## InGaZnO4 in the amorphous state, O atom (bonded to 2 Ga and 2 Zn; 4.00 Å from the defect) at an O vacancy holding one H (charge -1; as H on metal; the missing O was bonded to 2 In, 1 Ga and 1 Zn; nearest metals Zn at 1.6 Å, Ga at 2.2 Å, In at 2.4 Å, Ga at 3.1 Å and In at 3.3 Å)
r2SCAN results
remark: such values missed their lab check; a learned potential made the glass; metals trap two of the electrons, and in HSE06 such forms are almost never as stable as charge +1
¹⁷O QCC (C_Q): -1.76 MHz
EFG tensor asymmetry: 0.43

## Ga2O3 in the amorphous state, O atom (bonded to 3 Ga; 3.23 Å from the defect) at interstitial H (charge +1; as a hydroxyl; nearest metals Ga at 2.5 Å, Ga at 2.7 Å, Ga at 2.8 Å, Ga at 2.8 Å and Ga at 2.8 Å)
r2SCAN results
remark: such values missed their lab check; a learned potential made the glass
¹⁷O QCC (C_Q): 6.60 MHz
EFG tensor asymmetry: 0.19

## non-crystalline In–Ga–Zn oxide with [In]:[Ga]:[Zn] = 1:3:2, O atom (bonded to 1 In, 1 Ga and 3 Zn; 3.44 Å from the defect) at interstitial H (charge +1; as a hydroxyl; nearest metals Ga at 2.4 Å, Zn at 2.6 Å, In at 2.6 Å, Ga at 2.7 Å and Zn at 2.9 Å)
HSE06 on r2SCAN geometries results
remark: such values missed their lab check; a learned potential made the glass
¹⁷O QCC (C_Q): 1.87 MHz

## amorphous Ga-Zn-O with Ga:Zn = 5:1, O atom (bonded to 3 Ga; 2.65 Å from the defect) at an O vacancy (charge +2; the missing O was bonded to 3 Ga and 1 Zn; nearest metals Ga at 1.9 Å, Zn at 2.4 Å, Ga at 2.4 Å, Ga at 2.5 Å and Ga at 3.2 Å)
r2SCAN results
remark: such values missed their lab check; a learned potential made the glass
¹⁷O QCC (C_Q): 6.19 MHz
EFG tensor asymmetry: 0.65

## non-crystalline In–Ga–Zn oxide with [In]:[Ga]:[Zn] = 2:1:1, O atom (bonded to 1 In, 1 Ga and 1 Zn; 2.76 Å from the defect) at an O vacancy (charge 0; the missing O was bonded to 1 In and 2 Ga; nearest metals In at 1.5 Å, Ga at 1.7 Å, Ga at 2.8 Å, Zn at 3.2 Å and Zn at 3.3 Å)
LAK on r2SCAN geometries results
remark: such values missed their lab check; a learned potential made the glass
¹⁷O QCC (C_Q): 4.96 MHz

## non-crystalline In–Ga–Zn oxide with [In]:[Ga]:[Zn] = 4:2:3, O atom (bonded to 3 In; 3.19 Å from the defect) at interstitial H (charge -1; as a hydroxyl; nearest metals In at 2.6 Å, In at 2.7 Å, In at 2.8 Å, In at 2.8 Å and Zn at 3.1 Å)
HSE06 on r2SCAN geometries results
remark: such values missed their lab check; a learned potential made the glass; it may ionize in a larger cell; metals trap two of the electrons, and in HSE06 such forms are almost never as stable as charge +1; includes a lasting rearrangement of the glass; the sign means little, as η is near 1
¹⁷O QCC (C_Q): 4.08 MHz

## amorphous In-Ga-O with In:Ga = 3:1, O atom (bonded to 2 In and 1 Ga; 3.21 Å from the defect) at an O vacancy (charge +2; the missing O was bonded to 2 In and 1 Ga; nearest metals In at 2.1 Å, Ga at 2.4 Å, In at 2.8 Å, In at 3.1 Å and In at 3.5 Å)
HSE06 on r2SCAN geometries results
remark: such values missed their lab check; a learned potential made the glass; includes a lasting rearrangement of the glass
¹⁷O QCC (C_Q): 6.03 MHz

## non-crystalline In–Ga–Zn oxide with [In]:[Ga]:[Zn] = 4:1:1, O atom (bonded to 3 In and 1 Ga at 2.00 to 2.42 Å), pristine structure from quench run 4
HSE06 on r2SCAN geometries results
remark: such values missed their lab check; a learned potential made the glass
¹⁷O QCC (C_Q): -4.05 MHz